DFT results

crystal	space group	functional	lowest optical phonon at the zone centre (negative if imaginary) [cm⁻¹]
NbRu2Ta	Fm-3m	PBEsol	95.92